Calculations on In3GaP2Sb2 (R3m, No. 160) (under biaxial strain of +2.4% in the (0001) plane) with SevenNet-0 (machine-learned potential) yield a volume of 30.5 Å³ per atom.
Calculations on Ni3Zn2Al (Cmmm, No. 65) with PET-OMat-S (machine-learned potential) (remark: without LO-TO splitting) yield a highest zone-center phonon frequency of 320 cm⁻¹.
With hybrid DFT (HSE06), we obtain for SrSnS2 (P4/mmm, No. 123) (remark: without LO-TO splitting) a highest zone-center phonon frequency of 231 cm⁻¹.
With TASK, we obtain for ScInAl2N4 (C2/m, No. 12) (under biaxial strain of -1% in the (001) plane) a calculated smallest direct gap of 2.916 eV.
With DFT (r2SCAN), we obtain for CaPbWO6 (P312, No. 149) a calculated band gap of 2.01 eV.
Calculations on KGeO6I (P312, No. 149) with DFT (r2SCAN) (remark: without LO-TO splitting) yield a highest zone-center phonon frequency of 716 cm⁻¹.
Calculations on La3O4Cl (P4/mmm, No. 123) with hybrid DFT (HSE06) yield a calculated smallest direct gap of 4.236 eV.
With DFT (LDA), we obtain for Ti3MoGe2 (P4/mmm, No. 123) (remark: doubtful: it includes the strain energy of another functional's geometry) a formation energy of -0.45 eV per atom.